Computed values

According to r²SCAN+U+rVV10 shifted to the HSE06 gap, KNiAsCl6 (space group P312) has an ordinary refractive index at 589 nm of 2.02 and an index of refraction along c at a wavelength of 589 nm of 1.96. According to r²SCAN shifted to the HSE06 gap, K2Mn3S4 (space group P2/c) has a refractive index at 589 nm normal to the bc plane of 2.11, an index of refraction along c at a wavelength of 589 nm of 2.22 and a refractive index at 589 nm for light polarized along b of 2.24. At the r²SCAN+rVV10 shifted to the HSE06 gap level, Sr2BiAlSe5 (space group Cmc2_1) shows a refractive index n along [100] at λ = 589 nm of 3.05, a refractive index at 589 nm for light polarized along b of 2.98 and an index of refraction along c at a wavelength of 589 nm of 2.97. At the r²SCAN+rVV10 shifted to the HSE06 gap level, C10H6Br2Cl2CuF2N2 (space group P2_1/c) shows an index of refraction at 589 nm for light polarized 41° from the c-axis of 1.70, a refractive index at 589 nm for light polarized along b of 1.87 and a RI at 589 nm (vibration direction 27° from a) of 1.97. According to r²SCAN shifted to the HSE06 gap, FeAl2S4 (space group I-42m) has an ordinary refractive index at 589 nm of 2.13 and an index of refraction along c at a wavelength of 589 nm of 2.16. According to r²SCAN+rVV10 shifted to the HSE06 gap, NaInTe2 (space group I4/mcm) has an ordinary refractive index at 589 nm of 3.24 and an index of refraction along c at a wavelength of 589 nm of 3.63. At the r²SCAN shifted to the HSE06 gap level, LiY2IrO6 (space group P2_1/c) shows a principal refractive index at 589 nm (axis close to the bc-plane normal) of 1.67, an index of refraction at 589 nm for light polarized 5° from the c-axis of 1.95 and a refractive index at 589 nm for light polarized along b of 2.85. At the r²SCAN shifted to the HSE06 gap level, KCuF5 (space group Imma) shows a refractive index n along [100] at λ = 589 nm of 1.96, a refractive index at 589 nm for light polarized along b of 4.50 and an index of refraction along c at a wavelength of 589 nm of 1.95. At the r²SCAN shifted to the HSE06 gap level, Cs3OsH7 (space group Fmm2) shows a refractive index n along [100] at λ = 589 nm of 1.91, a refractive index at 589 nm for light polarized along b of 1.95 and an index of refraction along c at a wavelength of 589 nm of 1.91. At the r²SCAN+rVV10 shifted to the HSE06 gap level, InS (space group P-6m2) shows an ordinary refractive index at 589 nm of 2.71 and an index of refraction along c at a wavelength of 589 nm of 2.94. At the r²SCAN+rVV10 shifted to the HSE06 gap level, KAuS3 (space group C2/c) shows a refractive index at 589 nm for light polarized along b of 2.27, an index of refraction at 589 nm for light polarized 13° from the c-axis of 2.35 and a RI at 589 nm (vibration direction 27° from a) of 2.85. At the r²SCAN shifted to the HSE06 gap level, K3Li(SeO4)2 (space group P-3m1) shows an ordinary refractive index at 589 nm of 1.64 and an index of refraction along c at a wavelength of 589 nm of 1.66. According to r²SCAN shifted to the HSE06 gap, RhAsTe (space group Pca2_1) has a refractive index n along [100] at λ = 589 nm of 5.94, a refractive index at 589 nm for light polarized along b of 5.63 and an index of refraction along c at a wavelength of 589 nm of 5.90. According to r²SCAN+U shifted to the HSE06 gap, NiVO(PO4)2 (space group Pnma) has a refractive index n along [100] at λ = 589 nm of 2.57, a refractive index at 589 nm for light polarized along b of 2.19 and an index of refraction along c at a wavelength of 589 nm of 2.02. According to r²SCAN shifted to the HSE06 gap + spin-orbit coupling, Tl3YI6 (space group C2) has an index of refraction at 589 nm for light polarized 36° from the c-axis of 2.31, a RI at 589 nm (vibration direction 13° from a) of 2.43 and a refractive index at 589 nm for light polarized along b of 2.46. According to r²SCAN+rVV10 shifted to the HSE06 gap, C18H10S2 (space group P2_1/c) has a refractive index at 589 nm for light polarized along b of 1.84, a RI at 589 nm (vibration direction 24° from a) of 2.20 and an index of refraction at 589 nm for light polarized 56° from the c-axis of 2.80. According to r²SCAN+rVV10 shifted to the HSE06 gap, RaPb5S6 (space group C2/m) has a RI at 589 nm (vibration direction 50° from a) of 3.90, a refractive index at 589 nm for light polarized along b of 3.96 and an index of refraction at 589 nm for light polarized 30° from the c-axis of 4.09. At the r²SCAN shifted to the HSE06 gap level, Pr2ZnGeO6 (space group R-3) shows an ordinary refractive index at 589 nm of 2.10 and an index of refraction along c at a wavelength of 589 nm of 2.04. According to r²SCAN+rVV10 shifted to the HSE06 gap, AgCrTe2 (space group R3m) has an ordinary refractive index at 589 nm of 3.78 and an index of refraction along c at a wavelength of 589 nm of 4.26. At the r²SCAN+rVV10 shifted to the HSE06 gap level, Tl3CrS3 (space group P2_1/m) shows a refractive index at 589 nm for light polarized along b of 3.88, an index of refraction at 589 nm for light polarized 21° from the c-axis of 4.11 and a RI at 589 nm (vibration direction 22° from a) of 4.18. According to r²SCAN shifted to the HSE06 gap, orthorhombic YbAlO3 has a refractive index n along [100] at λ = 589 nm of 1.87, a refractive index at 589 nm for light polarized along b of 1.88 and an index of refraction along c at a wavelength of 589 nm of 1.89. According to r²SCAN shifted to the HSE06 gap, Tl2PbP2O7 (space group R32) has an ordinary refractive index at 589 nm of 2.01 and an index of refraction along c at a wavelength of 589 nm of 1.92. According to r²SCAN shifted to the HSE06 gap, EuGa3(BO3)4 (space group C2) has an index of refraction at 589 nm for light polarized 49° from the c-axis of 1.76, a refractive index at 589 nm for light polarized along b of 1.89 and a RI at 589 nm (vibration direction 25° from a) of 1.91. According to r²SCAN shifted to the HSE06 gap + spin-orbit coupling, BiCuPdTe3 (space group P2_12_12_1) has a refractive index n along [100] at λ = 589 nm of 3.91, a refractive index at 589 nm for light polarized along b of 3.77 and an index of refraction along c at a wavelength of 589 nm of 3.78.